DFT results

4H-SiC, O_C, 4H polytype, charge +1, Cs symmetry | r2SCAN | mean distance from O to 3 Si neighbours (for the defect's O): 1.852 Å | net spin moment: 1 μB